Calculated properties

Mn3Pd3Au2 in #65 | r2SCAN (remark: metallic, and in good metals electrons carry most of the heat) | bulk-to-shear modulus ratio: 2.47 | longitudinal acoustic velocity: 4.34 km s⁻¹ | v_t: 2.22 km s⁻¹ | average sound velocity: 2.49 km s⁻¹ | Debye temperature: 297 K | minimum phonon thermal conductivity: 0.79 W m⁻¹ K⁻¹
scheelite lutetium orthovanadate | r2SCAN | m_n* parallel to the (001) plane: 1.9 m0 | electron effective mass along the c axis: 6.3 m0
SrCo2Al9 in #141 | r2SCAN | interband imaginary permittivity ε″ at 3 eV: 22 | interband imaginary permittivity ε″ at 5 eV: 7.9
Sr2NiCuSn4 in Amm2 | r2SCAN | absorption cross section per unit volume of a small sphere in water from 400 to 700 nm: 17 μm²/μm³ | absorption cross section per unit volume of a small sphere in water from 700 to 1350 nm: 8.8 μm²/μm³